compound & symmetry & theory & magnetic moment [μB/atom] \\
\hline
orthorhombic ScFeCo & Imma & r2SCAN & 1.03 \\
tetragonal LiNi$_2$Ga$_3$ & P4/mmm & r2SCAN & 0.00 \\
tetragonal Na$_3$Ba$_4$CuTe$_4$F$_4$ & P$\bar{4}$2m & r²SCAN+rVV10 & 0.00 \\
monoclinic LiAlSnSiN$_4$ & Pc & r2SCAN & 0.00 \\
Ta5C4N & I4/m & r2SCAN & 0.00 \\
orthorhombic BaCdSiSe$_4$ & I222 & r²SCAN+rVV10 & 0.00 \\
rhombohedral La$_4$Sb$_3$F$_3$ & R$\bar{3}$m & r²SCAN+rVV10 & 0.00 \\
orthorhombic LuPtB$_3$ & Cmcm & r2SCAN & 0.00 \\
Li2Mg5In2O9 & C2/m & r²SCAN+rVV10 & 0.00 \\
MoO(OH) & I4/m & r²SCAN+U & 0.00 \\
Nb5Tc4Ir & P4/mmm & r2SCAN & 0.00 \\
rhombohedral Sc$_6$Cu$_6$Be$_{14}$Zn$_3$ & R$\bar{3}$m & r2SCAN & 0.00 \\
trigonal Ti$_2$AgO & P$\bar{3}$m1 & r2SCAN & 0.00 \\
rhombohedral Zr$_3$PS$_4$ & R$\bar{3}$m & PBEsol & 0.00 \\
orthorhombic CsRbAl$_6$O$_4$N$_4$ & C222 & r²SCAN+rVV10 & 0.00 \\
Mn2FeGa2Al & Cmmm & r2SCAN & 0.00 \\
FeTaO4 & I41md & HSE06 & 0.00 \\
tetragonal La$_5$Al$_4$Br$_4$ & I4/mcm & r²SCAN+rVV10 & 0.00 \\
monoclinic HgGaO$_2$ & C2/m & r2SCAN & 0.00 \\
tetragonal CuMg$_2$AlTe$_4$ & I$\bar{4}$ & r2SCAN & 0.00 \\
rhombohedral Ti$_2$FeCo$_3$ & R$\bar{3}$m & r2SCAN & 0.78 \\
LuHfTaO6 & P212121 & HSEsol & 0.00 \\
tetragonal Mn$_4$VS$_5$ & I4/m & r²SCAN+rVV10 & 0.00 \\
Zr5Ge4 & P63/mcm & r2SCAN & 0.00 \\